We ran DFT (r2SCAN) on TcSi (Pm-3m) and found that its net magnetic moment is 0.00 μB per atom.
When ThFeGaH2 (P63/mmc) is calculated with DFT (r2SCAN), the net magnetic moment is 0.54 μB per atom.
When Li₅AuO₄ (#82) is calculated with DFT (r2SCAN), the net magnetic moment is 0.00 μB per atom.
We ran hybrid DFT (HSE06) on Lu3TaO7 (P1) and found that its net magnetic moment is 0.00 μB per atom.